| Formula | System | Method | Remark | Result |
|---|---|---|---|---|
| Si(100)-(2×1), with one Cl on each dimer atom | etch step (*Si)2(*SiCl)SiCl + Cl(g) → (*Si)(*SiCl)SiCl2 + *Si• (Cl• breaking the Si-Si back bond; biaxially strained by -2%), 1.14 nm² cell | r²SCAN+rVV10 | the saddle may be that of another motion | zero-point energy correction to the activation barrier, measured from the initial state of the path 0.00 eV |
| Ge(110) capped by a monolayer of H, one on each topmost Ge | etch step Cl2(g) → Cl (on a further H) + Cl (on the site's own Ge and its neighbour Ge), with the surface's Ge-Ge (the named bond) and Ge-Ge and Ge-H parted, which frees HCl (the first reaction of Cl2 near the Ge-Ge back bond of (*Ge)(*GeH)GeCl2; once the site has reacted with 1 HCl), surface unit cell of 1.36 nm² | r²SCAN+rVV10 | - | zero-point energy contribution to the activation energy from the adsorbed state -0.01 eV; zero-point correction to the apparent activation barrier, measured from the separated reactants 0.00 eV; zero-point energy change upon adsorption prior to reaction 0.02 eV; zero-point contribution to the reaction energy, referenced to the separated reactants and taken to the product 0.02 eV |
| clean GaSb(110) | reaction PH3(g) → PH2* + H* (dissociative adsorption; PH2 goes to the Ga atom and H to the Sb atom) at two bonded surface atoms (bare Ga and bare Sb), 1.58 nm² cell | r²SCAN+rVV10 | - | ZPE contribution to the surface reaction barrier Ea, referenced to the adsorbed reactant -0.12 eV; ΔZPE of the transition state relative to the separated reactants -0.05 eV; ZPE shift of the initial-state adsorption energy (before reaction) 0.07 eV; ΔE_ZPE of the product state, referenced to the separated reactants -0.01 eV |
| LaF3(0001) | ligand transfer F* + B(CH3)3 → CH3* + BF(CH3)2, which hands CH3 to a top La atom (originally bonded to 9 F), 1.33 nm² cell | r²SCAN+rVV10 | the saddle covers only a later part of the step | zero-point energy contribution to the activation energy from the adsorbed state -0.07 eV; zero-point correction to the apparent activation barrier, measured from the separated reactants 0.03 eV |
| clean (100) surface of MgO | ligand transfer O* + BBr3 → O-BBr2* + Br*, which hands Br to a top Mg atom (originally bonded to 5 O), surface unit cell of 1.41 nm² | r²SCAN+rVV10 | the saddle may be that of another motion | zero-point energy contribution to the activation energy from the adsorbed state 0.02 eV; zero-point correction to the apparent activation barrier, measured from the separated reactants 0.04 eV |
| hydroxylated hexagonal La2O3(0001) surface with 10.0 OH/nm² | reaction O-Zr(NMe2)3* + H2O → O-Zr(NMe2)2(OH)* + HNMe2 (co-reactant's ligand exchange; following O-H* + Zr(NMe2)4 → O-Zr(NMe2)3* + HNMe2; the grafted Zr is bonded to one O and two OH of the surface), surface cell area 1.20 nm² | r²SCAN+rVV10 | the saddle covers only a later part of the step | zero-point correction to the activation barrier, from the start of the path -0.02 eV; ΔZPE of the transition state relative to the separated reactants 0.16 eV |
| amorphous SiO2 bearing 1.4 free OH groups per nm² | ligand transfer O* + SOF2 → O-SOF* + F*, which hands F to a top Si atom (originally bonded to 4 O), surface unit cell of 1.45 nm² | r²SCAN+rVV10 | one patch of a glass that a learned potential made; the site is in a strained three-membered ring; the surface is metastable, as it has a lower form | zero-point energy contribution to the activation energy from the adsorbed state 0.00 eV; zero-point correction to the apparent activation barrier, measured from the separated reactants 0.03 eV; zero-point energy change upon adsorption prior to reaction 0.03 eV; zero-point contribution to the reaction energy, referenced to the separated reactants and taken to the product 0.05 eV |
| H-covered InN(0001)-2×2 with N adatoms | reaction GeH4(g) + H* → GeH3* + H2(g) (exchange with a surface group; the molecule's H atom bonds to the surface group's H atom, and the rest of the molecule stays on the surface) at a surface N adatom, 1.30 nm² cell | r²SCAN+rVV10 | - | ZPE contribution to the surface reaction barrier Ea, referenced to the adsorbed reactant -0.02 eV; ΔZPE of the transition state relative to the separated reactants 0.00 eV; ZPE shift of the initial-state adsorption energy (before reaction) 0.02 eV; zero-point energy correction to the reaction energy from the separated reactants to the separated products -0.17 eV |
| anatase TiO2(001) with a terminal hydroxyl coverage of 4.7 OH/nm² | reaction O-H* + O-TiBr3* → (O)2TiBr2* + HBr (later ligand exchange; following O-H* + TiBr4 → O-TiBr3* + HBr; the grafted Ti is bonded to one O and one OH of the surface), surface cell area 1.28 nm² | r²SCAN+rVV10 | - | change in activation barrier due to zero-point energy -0.10 eV; ΔE_ZPE of the reaction, with the products at infinite separation -0.15 eV |
| otherwise clean GaN(10-10) with one Mg atom in the nearest like top site that isn't bonded to the site | reaction H* + H* → H2(g) (recombinative desorption) at two bonded surface atoms (Ga-H and N-H), surface cell area 1.32 nm² | r²SCAN+rVV10 | - | change in activation barrier due to zero-point energy -0.16 eV; ΔE_ZPE of the reaction, with the products at infinite separation -0.23 eV |
| otherwise clean 1 ML Ge/Si(001)-(2×1) | reaction SiHCl2* → SiCl2* + H* (decomposition of an adsorbed fragment; the group's H moves to a surface Ge atom that is two bonds from its site) at the two atoms of one dimer (Ge-SiHCl2 and Ge-H), surface cell area 2.36 nm² | r²SCAN+rVV10 | a bare dimer is flat rather than buckled in some state; its electronic state is in doubt; the reference surface relaxed to a lower form | change in activation barrier due to zero-point energy -0.10 eV |
| H/4H-SiC(000-1) at a coverage of one H on every surface C site | etch step (*Si)CH3 + H(g) → *Si• + CH4(g) (H• breaking the last C-Si back bond, from the C side; once the site has reacted with 2 H2), 0.98 nm² supercell | r²SCAN+rVV10 | on the hexagonally stacked one of this polytype's two terraces | zero-point contribution to the activation barrier measured from the adsorbed reactant 0.03 eV; ZPE(TS) − ZPE(separated reactants) 0.05 eV; zero-point energy term in the adsorption energy of the pre-reaction complex 0.02 eV |
| LiF (100) surface | ligand transfer F* + SiFCl3 → Cl* + SiF2Cl2, which hands Cl to a top Li atom (originally bonded to 5 F), surface unit cell of 1.18 nm² | r²SCAN+rVV10 | the saddle may be that of another motion | zero-point energy contribution to the activation energy from the adsorbed state 0.02 eV; zero-point correction to the apparent activation barrier, measured from the separated reactants 0.03 eV |
| β-Si3N4(0001) (NH2: 6.0/nm², NH: 6.0/nm²) | reaction N-Al(NH2)(OiPr)* + NH3 → N-Al(NH2)2* + iPrOH (co-reactant's ligand exchange; following N-H* + AlMe2(OiPr) → N-AlMe(OiPr)* + CH4 and then N-AlMe(OiPr)* + NH3 → N-Al(NH2)(OiPr)* + CH4; the grafted Al is bonded to one N and two NH2 of the surface), 1.50 nm² surface cell | r²SCAN+rVV10 | other bonds change too | zero-point vibrational energy (ZPVE) correction to the barrier from the adsorbed state 0.00 eV |
| otherwise H-terminated diamond (110) surface | reaction H(g) + NH2* → NH* + H2(g) (abstraction by a radical) at a surface C atom, adjacent C-H group, surface supercell of 1.07 nm² | r²SCAN+rVV10 | - | ZPE contribution to the surface reaction barrier Ea, referenced to the adsorbed reactant -0.08 eV; ΔZPE of the transition state relative to the separated reactants -0.04 eV; ZPE shift of the initial-state adsorption energy (before reaction) 0.04 eV; zero-point energy correction to the reaction energy from the separated reactants to the separated products -0.09 eV |
| W(110) with O chemisorbed in threefold hollow sites at θ_O = 0.5 ML, (2×1) | etch step *W + *OH + HBr(g) → *W-Br + H2O(g) (HBr turning OH into H2O; once the site has reacted with 1 HBr), surface unit cell of 1.13 nm² | r²SCAN+rVV10 | other bonds change too; the saddle covers only a later part of the step; the saddle covers only part of the step | zero-point energy contribution to the activation energy from the adsorbed state -0.03 eV; zero-point correction to the apparent activation barrier, measured from the separated reactants 0.00 eV |